Calculated properties

| crystal | space group | case | theory | result |
|---|---|---|---|---|
| KBaP | F-43m | +2.4% biaxial strain in the (110) plane | DFT (PBEsol) | energy difference ΔE with respect to the unstrained lattice 5.087 meV/atom; avg. in-plane stress (+ = tension) 1.009 GPa |
| La$_{2}$Cu$_{3}$ZnSn$_{4}$ | P$\bar{4}$m2 | +1.5% biaxial strain in the (001) plane, other dimensions held | PET-OMat-S (machine-learned potential) | energy difference ΔE with respect to the unstrained lattice 4.398 meV/atom; avg. in-plane stress (+ = tension) 2.049 GPa |
| Ba$_{2}$GaNbO$_{6}$ | P4/mmm | -2.4% uniaxial strain along [100], other dimensions held | DFT (r2SCAN) | energy difference ΔE with respect to the unstrained lattice 8.099 meV/atom; axial stress under uniaxial loading (tensile positive) -8.478 GPa |
| Ca$_{4}$ZnO$_{5}$ | I4 | +1.5% biaxial strain in the (001) plane, other dimensions held | rigid-ion Morse (force field) | energy difference ΔE with respect to the unstrained lattice 5.374 meV/atom; avg. in-plane stress (+ = tension) 4.258 GPa |